Simulation summary

* Ti2VSiC4 (#156), -1.5% axial strain along [11-20] at fixed cross-section: DFT-r2SCAN electronic DOS in a window of about ±0.2 eV centered on the Fermi energy 0.319 states/eV per atom, total energy per atom referenced to zero strain 2.696 meV per atom, longitudinal stress in uniaxial tension (+) or compression (−) -4.920 GPa
* CuRhZrSc (#216), ε_biax = +0.75% in the (001) plane: vdW-DF3-opt2 electronic DOS in a window of about ±0.2 eV centered on the Fermi energy 0.760 states/eV per atom, average band velocity magnitude at EF 3.844 10⁵ m/s, total energy per atom referenced to zero strain 0.670 meV per atom, average in-plane stress (tensile positive) 1.010 GPa
* Cu3Ag (#47): DFT-r2SCAN electronic DOS in a window of about ±0.2 eV centered on the Fermi energy 0.267 states/eV per atom, average band velocity magnitude at EF 10.97 10⁵ m/s, G_VRH 37.25 GPa, Young's modulus (Voigt–Reuss–Hill average) 102.6 GPa, VRH Poisson's ratio 0.377, aggregate compressional wave velocity VP 4.452 km/s
* TaW2Cr (Imm2): DFT-PBEsol electronic DOS in a window of about ±0.2 eV centered on the Fermi energy 0.429 states/eV per atom, average band velocity magnitude at EF 6.666 10⁵ m/s, G_VRH 120.8 GPa, Young's modulus (Voigt–Reuss–Hill average) 316.2 GPa, VRH Poisson's ratio 0.309, aggregate compressional wave velocity VP 5.142 km/s
* CsCo2P2 (I4/mmm): PBEsol+SOC electronic DOS in a window of about ±0.2 eV centered on the Fermi energy 0.442 states/eV per atom
* Sc2HfN2 (Immm): DFT-PBEsol electronic DOS in a window of about ±0.2 eV centered on the Fermi energy 0.498 states/eV per atom, G_VRH 110.9 GPa, Young's modulus (Voigt–Reuss–Hill average) 272.8 GPa, VRH Poisson's ratio 0.229, aggregate compressional wave velocity VP 6.617 km/s, vt (polycrystal) 3.921 km/s
* Al4InN4Sb (#160): DFT-PBEsol electronic DOS in a window of about ±0.2 eV centered on the Fermi energy 0.097 states/eV per atom
* B20 AlPt: optB88-vdW electronic DOS in a window of about ±0.2 eV centered on the Fermi energy 0.223 states/eV per atom
* InAg4Sr (#216), using the SrPt4In cell parameters: DFT-r2SCAN electronic DOS in a window of about ±0.2 eV centered on the Fermi energy 0.407 states/eV per atom, ħω_p (directional average) 5.038 eV, orientation-averaged ρλ product 13.25 10⁻¹⁶ Ω m²
* RuZn3 (#194): WC electronic DOS in a window of about ±0.2 eV centered on the Fermi energy 0.417 states/eV per atom
* TiMoN (P4/mmm): PBEsol+SOC electronic DOS in a window of about ±0.2 eV centered on the Fermi energy 0.836 states/eV per atom, average band velocity magnitude at EF 3.895 10⁵ m/s
* TiNb (Fd-3m): DFT (LDA) electronic DOS in a window of about ±0.2 eV centered on the Fermi energy 1.897 states/eV per atom, average band velocity magnitude at EF 3.517 10⁵ m/s